We ran DFT-HSE06 on a neutral native tellurium interstitial in MgCd2Se2Te [P3m1] (24-atom cell) and found that its computed largest energy gap near the Fermi level is 1.748 eV and its computed energy gap between occupied and unoccupied states is 1.748 eV.

When a neutral tellurium vacancy in V3Te2 [I4/mmm] (25-atom cell, Te-rich) is calculated with SOGGA (remark: doubtful: it includes the strain energy of another functional's geometry), the defect formation enthalpy ΔHf is 1.7 eV.

When chlorine replacing selenium in In2GaTe2Se [C2] (1 in 5) is calculated with DFT-r2SCAN, the ΔE_sub is -0.5 eV.

We ran vdW-DF-cx on Cu4La3SbO4S2Se2 [I4mm] and found that its harmonic average of the effective mass of holes over crystal directions is 1.124 m_0.

When a neutral mercury-on-zinc antisite defect (site 4 of 7) in HgZn7S8 [P3m1] (48-atom cell, from the pure elements) is calculated with DFT-PBEsol, the defect formation enthalpy ΔHf is 1.4 eV.

When Ga6NSb3As2 [Pm] is calculated with DFT-r2SCAN, the DOS near EF (about ±0.4 eV) is 0.134 states/eV per atom.

When BaPt2InSn [P21/m] is calculated with SevenNet-0 (machine-learned potential) (remark: without LO-TO splitting), the maximum zone-center phonon frequency (no LO-TO splitting) is 148 cm^-1.

When YIn7P8 [P4/mmm] (far pair) is calculated with MS0 (remark: doubtful: it includes the strain energy of another functional's geometry), the pair interaction energy (negative = attractive) is -0.070 eV.

We ran optB88-vdW on antimony replacing titanium in HfGa2-type TiAl2 (1 in 8) and found that its DOS near EF (about ±0.4 eV) is 0.523 states/eV per atom.

When Cu substituting for Rh in TiRh3 [Pm-3m] (1 in 24) is calculated with DFT (LDA), the DOS near EF (about ±0.4 eV) is 0.893 states/eV per atom.

We ran PBE0-1/3 on hafnium replacing lanthanum (site 2 of 2) in CaLa2ZrO6 [R3] (1 in 6) and found that its computed largest energy gap near the Fermi level is 4.518 eV, its computed energy gap between occupied and unoccupied states is 2.386 eV, its M_tot per cell is 1 μ_B and its max. atomic spin moment ms is 0.383 μ_B.

When a neutral Sn vacancy (site 1 of 2) in ScCoSn4 [Fmmm] (24-atom cell) is calculated with DFT-HSE06, the DOS near EF (about ±0.4 eV) is 0.397 states/eV per atom.

When AgCd2AlO4 [I-42m] is calculated with r2SCAN+rVV10, the mean atomic volume is 14 Å³/atom.

We ran r2SCAN-L on VPt3S4Se4 [Pm] and found that its max. atomic spin moment ms is 1.189 μ_B.

We ran DFT-r2SCAN on the (100) BaIrAs2 surface [Cmcm] (11.5 Å film) and found that its DOS near EF (about ±0.2 eV) is 0.423 states/eV per atom.

When a neutral Sc vacancy (site 4 of 5) in YSc5InN7 [R3m] (42-atom cell, from the pure elements) is calculated with PET-OMat-S (machine-learned potential), the defect formation enthalpy ΔHf is 9.0 eV.

When the (100) Au2Ag3Zn6 surface [C2/m] (18.7 Å film) is calculated with DFT-PBEsol, the computed band gap is 0.0 eV.

When the (010) surface of In2B2PAs3 [Cm] (9.3 Å film) is calculated with DFT-PBEsol, the electron affinity is 4.1 eV.

We ran evGW0@r2SCAN on aluminum replacing tin in LiSnBr3 [R3c] (1 in 8) and found that its computed largest energy gap near the Fermi level is 3.253 eV and its computed energy gap between occupied and unoccupied states is 3.253 eV.

When scandium replacing hafnium in HfTaB4 [P6/mmm] (1 in 4) is calculated with AM05, the DOS near EF (about ±0.4 eV) is 0.205 states/eV per atom.

When NiAuAgIn2 [P3m1] is calculated with DFT-r2SCAN, the lattice parameter along the a axis is 4.453 angstrom, the c is 5.532 angstrom, the ρ is 10.37 g/cc, the mean nearest-neighbour (NN) spacing is 2.684 angstrom and the shortest nearest-neighbor distance is 2.612 angstrom.

We ran DFT-PBEsol on the (110) Co2NiCu2 surface [I4mm] (6.9 Å film) and found that its E_vac − EF is 4.8 eV.

When yttrium replacing calcium in CaTiF6 (calcium hexafluorotitanate) [C2/m] (1 in 4) is calculated with DFT-r2SCAN, the M_tot per cell is 1 μ_B and the max. atomic spin moment ms is 0.318 μ_B.

We ran BEEF-vdW on TiPtNi3Al5 [P1] and found that its DOS near EF (about ±0.4 eV) is 0.487 states/eV per atom.